Simulation summary

| Compound | Space group | System | Functional | Remark | E_f [eV atom⁻¹] |
|---|---|---|---|---|---|
| 4Hb-TaSe2 | P63/mmc | sheet, 1 layer | PET-OMat-S (machine-learned potential) | doubtful: it includes the strain energy of another functional's geometry | -0.79 |
| PbSnNi3S2 | R-3m, rhombohedral | - | r2SCAN | - | -0.39 |